step c-[CH2CH2CH2CH2CHCH](ad) → c-[CH2CH2CH2CHCHCH](ad) + H(ad) on the Si-terminated (112) facet of tetragonal-phase WSi2 by optB88-vdW//rev-vdW-DF2 (remark: not checked against measurements) -> ΔrE for separately adsorbed species -0.19 eV
wurtzite AlN, C-vacancy pair (C(N)–V(N)), charge -1, spin 1/2, about Cs symmetry, nucleus: N with 4 Al at 1.86 to 1.91 Å, 1.9 Å from the atom with the most spin, mean of 2 alike by r²SCAN on HSE06 geometries -> local spin population from Voronoi analysis 0.036 electrons
4H-SiC, W incorporated on the Si sublattice (W(Si)), 4H polytype, quasicubic silicon site, +2 charge state by HSE06 (remark: from a small supercell, whose images affect the defect strongly) -> minimum principal value of the onsite force-constant tensor Φii of the tungsten atom 35.5 eV/Å², on-site force constant of W along the intermediate principal axis 42.1 eV/Å², on-site force constant of W along the stiffest direction 42.1 eV/Å²
a 6-atom Ta cluster on bare TiN(100), lowest form found, unreacted with the surface by PBEsol (remark: the same calculation in r2SCAN+rVV10 missed its lab check; a larger cell may hold a lower, longer shape) -> per-atom dissociation energy of the supported cluster into isolated adatoms 2.50 eV, ΔE for detaching one adatom to infinite separation on the surface 3.55 eV, E_f/atom, referenced to the bulk metal 1.70 eV, average binding energy per atom of the supported cluster, free-atom reference (positive = bound) 7.23 eV, binding energy relative to separate adsorbed clusters of 4 and 2 atoms (positive if bound) 2.79 eV, binding energy relative to separate adsorbed clusters of 3 and 3 atoms (positive if bound) 4.63 eV
clean Mo(110), surface Mo atom (bonded to H and 10 Mo; level with the adsorbate-free surface's top heavy atom; one of 2 alike) beside the adsorbed product of the step NH3 → NH2* + H* (NH3 dissociates at a bond to H), at a coverage of 0.89/nm² by r²SCAN ΔSCF on r²SCAN+rVV10 geometries (remark: the product may have lower forms) -> binding energy Eb of the molybdenum 3d5/2 level with respect to the Fermi energy after calibration to one experimental line 227.74 eV, Mo 3d5/2 binding energy shift relative to the substrate peak -0.16 eV, initial-state contribution to the Mo 3d5/2 core-level shift relative to the substrate peak -0.06 eV, Mo 3d5/2 core-level shift from the substrate line (final-state part only) -0.10 eV
GaN(0001) with H background coverage around the reaction site, reaction In(CH3)3(g) + NH2* → NH(In(CH3)2)* + CH4(g) (exchange with a surface group; the two bonds swap partners) at a surface Ga atom, H on 3 of every 4 surface atoms, including a neighbouring Ga, 1.05 nm² slab cell by ωB97M-V//r²SCAN+rVV10 (remark: not checked against measurements; the surface rearranged as it relaxed) -> energy change on going from the separated reactants to the separated products -0.86 eV, E(adsorbed products) − E(separated reactants), before desorption -1.21 eV, desorption energy of the volatile product 0.35 eV
Sn(iPr)(NMe2)3 adsorbed on hydroxylated α-Al2O3(0001), with 15.3 bridging OH per nm², molecularly adsorbed at 0.73 per nm² by r²SCAN+rVV10 (remark: not checked against measurements) -> ΔE_ads (negative means binding) -1.12 eV
a-Al2O3/a-SiO2 stack, Al atom (bonded to 4 O at 1.70 to 1.80 Å; 2.3 Å from the defect's centre; at the interface) at interstitial H (charge +1; 1.5 Å into the amorphous SiO2 from the interface) in a stack by r²SCAN ΔSCF on HSE06 geometries (remark: atoms' shifts narrowly missed their lab check; one small model of the interface; includes a wider rearrangement of the stack; the frozen core made Al's shifts 12% off in test molecules; not converged with the cell's size) -> Al 2p XPS peak shift toward higher binding energy from the average position inside the amorphous Al2O3 before the defect is introduced 0.57 eV
the reaction CH* + O* → OH* + C* on Ru(10-11) by harmonic transition-state theory on RPBE//rev-vdW-DF2 -> log10 k_fwd (s⁻¹ per site, unit coverages) at 200 °C -5.6, log10 k_fwd (s⁻¹ per site, unit coverages) at 300 °C -2.3, log10 k_fwd (s⁻¹ per site, unit coverages) at 400 °C 0.1, log10 of the reverse rate coefficient in s⁻¹ per surface site at 300 °C, for unit coverages of the reacting species 2.5
Al(CH3)Cl adsorbed on Al/Rh-terminated RhAl(110) by rev-vdW-DF2 (remark: this method missed its lab check) -> formation energy ΔEf with respect to solid aluminum and gaseous CH4, HCl and H2 -2.16 eV
SiO2 (amorphous, 4.1 surface OH per nm²), surface O atom (bonded to Si, and to Hf of the adsorbate; accepting an H bond from O; 0.1 Å below the adsorbate-free surface's top heavy atom) beside reacted Hf(NEt2)4 (turned into C16H41HfN4 (with H from the slab, on O)), at a coverage of 0.34/nm² by r²SCAN ΔSCF on r²SCAN+rVV10 geometries (remark: its lab check passed, but had no case like this; one small patch, and a learned potential made the glass; the surface is metastable, as it has a lower form; other products may be lower) -> O 1s core-electron binding energy (CEBE) from the adsorbate-free substrate's vacuum level on a scale anchored to one measured line 536.29 eV, O 1s binding energy shift relative to the substrate peak -1.92 eV, initial-state contribution to the O 1s core-level shift relative to the substrate peak -1.33 eV, O 1s core-level shift from the substrate line (final-state part only) -0.59 eV
a 5-atom Rh cluster on Rh(111), lowest flat-lying form by PBEsol (remark: its magnetic state differs between methods) -> shortest Rh-Rh bond length in the cluster 2.55 angstrom, d_min(Rh_surf) 2.52 angstrom, Σq_Bader over the cluster atoms -0.04 e, cluster-projected net spin moment, Hirshfeld scheme 0.0 μB, cluster–support adhesion energy, E_adh (gas-phase cluster fixed in the adsorbed geometry as reference, positive for binding) 14.13 eV
amorphous InGaZnO4 containing an O_i defect, at a site where it rests at charge 0 as a peroxide ion, with O bonded to Ga at 1.85 Å, In at 2.28 Å, In at 2.29 Å, and O bonded to Zn at 1.96 Å, In at 2.22 Å, Fermi level at the conduction band minimum, against ½O2 by HISS (remark: a learned potential made the glass; not checked against measurements, and a related check on crystals missed; one site in one model) -> E_f (q = 0) 1.08 eV, E_f (q = -2) -1.84 eV
clean Co(0001), ordered monolayer of the sulfonic acid C18H38O3S (R-SO3H → RSO3* + ½ H2, R = octadecyl), molecules packed at 3.81 per nm², 1 to a cell by rev-vdW-DF2 (remark: this kind of calculation missed its lab check; such changes were mostly too negative) -> work function shift relative to the uncoated surface -0.53 eV
C-type Y2O3, Al incorporated on the Y sublattice (Al(Y)), 8a site, CN = 6 (O), d_avg = 2.28 Å by r²SCAN with HSE06 band edges + a polaron self-interaction correction (remark: such peaks were too low in GaN) -> Eem (radiative e⁻ capture, initial charge +1) 3.23 eV
reaction HiPr-amd* → iPr-amd* + H* on Ni-terminated δ-Ni2Si(100) (axes b < a < c), HiPr-amd: N,N'-diisopropylacetamidine, iPr-amd: N,N'-diisopropylacetamidinate by optB88-vdW//rev-vdW-DF2 (remark: the same calculation in rev-vdW-DF2 missed its lab check) -> ETS − EIS, with the adsorbed reactant as initial state 1.21 eV, transition-state level on the energy profile, with the gas-phase reactant as zero -0.88 eV
insertion reaction SiCl(CH3)3 + SiH2 → CH3Si(CH3)2SiH2Cl in the gas phase by CCSD(T)//ωB97X-D3(BJ) -> 298 K reaction enthalpy -196.3 kJ/mol
pristine monoclinic ZrO2(-111), Si atom (in Cl4Si2; bonded to 2 Cl and Si, and to O of the surface; one of 2 alike) of reacted Si2Cl6 (split into Cl4Si2 (on O and Zr) and 2 × Cl (on Zr)), at a coverage of 0.75/nm² by r²SCAN ΔSCF on r²SCAN+rVV10 geometries (remark: its lab check passed, but had no case like this; other products may be lower) -> Si 2p3/2 core-electron binding energy (CEBE) from the adsorbate-free substrate's vacuum level on a scale anchored to one measured line 107.80 eV
SiClI2 adsorbed on the Si-terminated (112) surface of tetragonal MoSi2 by RPBE//rev-vdW-DF2 (remark: the same calculation in rev-vdW-DF2 missed its lab check) -> E_f (vs. HCl(g), SiH4(g), HI(g), H2(g)) -2.20 eV
cyclo[CH(SiI3)CHCHCHCH](ads) → C5H5(ads) + SiI3(ads) over Si-terminated TaSi2 (10-12) by rev-vdW-DF2 (remark: not checked against measurements) -> ΔrE for separately adsorbed species -0.70 eV
SiMe3(NMe2) adsorbed on hydroxylated rutile SnO2(110), with 4.7 terminal OH and 4.7 bridging OH per nm², molecularly adsorbed at 0.78 per nm² by RPBE-D3//r²SCAN+rVV10 (remark: not checked against measurements; depends on the slab's thickness) -> ΔE_ads (negative means binding) -0.73 eV
CH3CHCH2* → CH3CHCH* + H* on the Si-terminated CoSi2(111) surface by RPBE//rev-vdW-DF2 (remark: the saddle has no imaginary mode on a rigid slab; the reactant is unbound in this method, so this means little) -> ETS − EIS, with the adsorbed reactant as initial state 0.71 eV
BPSG (Si28B6P4O75 model, Si:B:P = 14:3:2), reaction Si-O + H2O → Si-OH + H-O of one molecule with one Si-O bond, one typical bond, r = 1.62 Å, θ(Si–O–Si) = 143°, nearest neighbors of attacked Si: 4 O, of leaving O: 2 Si by transition-state theory on r²SCAN+rVV10 (remark: not checked against measurements; the glass is a bond-switching model; rough, as the saddle's unstable mode wasn't resolved; no tunnelling or back reaction) -> log10 of the pre-exponential factor in s⁻¹ at 25 °C, including the zero-point contribution 12.5, decadic logarithm of the rate coefficient in s⁻¹ for a molecule in the site neighbouring the bond at 400 °C -0.2, log10 per-bond rate (s⁻¹, equilibrated with 1 bar of gas, 400 °C) -5.4, log10 of the pre-exponential factor in s⁻¹ at 400 °C, including the zero-point contribution 12.0, decadic logarithm of the rate coefficient in s⁻¹ for a molecule in the site neighbouring the bond at 900 °C 4.8, log10 per-bond rate (s⁻¹, equilibrated with 1 bar of gas, 900 °C) -1.0
gaseous Cu(Me-amd), Me-amd: N,N'-dimethylacetamidinato by PBE0-D3(BJ) -> dipole moment μ 0.30 D, HOMO eigenvalue -5.13 eV, calculated HOMO–LUMO gap 3.56 eV, zero-point vibrational energy 341.4 kJ/mol, S⦵(298 K) 403 J/(mol K), strongest infrared absorption peak, harmonic wavenumber 1577 cm⁻¹